Computed values

DFT (PBEsol) predicts that Al incorporated on the Mo sublattice (site 3 of 3) in a sheet of W2Mo3S2Se8 (1 in 6) has a lattice constant a of 3.249 Å, a unit-cell parameter b of 28.48 Å, a z_max − z_min of the atomic positions of 3.544 Å, a mean distance between the dopant and its 6 nearest neighbours of 2.527 Å and a relative variation of the area per atom of 1.726 %.

SCAN+rVV10 predicts that the (100) surface of NbCo5 (Cmmm) (7.1 Å film) has an electronic DOS in a window of about ±0.2 eV centered on the Fermi energy of 0.619 states/eV per atom, a spin polarization near the Fermi level of -12.76 % and a maximum spin magnetic moment on a single atom of 1.845 μB.

v2-sregTM predicts that Co incorporated on the Ti sublattice in ZrTiTe4 (P2/m, No. 10) (1 in 4) has an electronic DOS in a window of about ±0.4 eV centered on the Fermi energy of 0.390 states/eV per atom.

DFT (PBEsol) gives Pd2AuZn (P4/mmm, No. 123) a cell volume per atom of 14.9 Å^3/atom.